Calculated properties

| Formula | Symmetry | System | Functional | Remark | Result |
|---|---|---|---|---|---|
| GaAs | F$\bar{4}$3m | O interstitial at the As core of the perfect 60° dislocation, Burgers vector 1/2⟨110⟩, line along ⟨110⟩, glide plane (111), core structure: glide set, with a 5/7 ring and a single period, one defect per 16.0 Å of line | r2SCAN | - | distance from O to its nearest atom (in the bulk, charge 0) 1.75 Å; Löwdin charge of O (in the bulk, charge 0) -0.73 e; relaxation volume (in the bulk, charge 0) 13.2 Å³ |
| Ge | Fd$\bar{3}$m | Lomer edge dislocation with an O interstitial, Burgers vector 1/2⟨110⟩, line along ⟨110⟩, glide plane (001), core structure: 5/7 ring, one defect per 16.1 Å of line | r2SCAN | the crystal between the cell's cores is strongly sheared | distance from O to its nearest atom (at the core, charge 0) 1.79 Å; Löwdin charge of O (at the core, charge 0) -0.73 e; distance of its best site from the core's centre (charge 0) 2.0 Å; excess Voronoi volume of its best site in the clean core (charge 0) 11.1 % |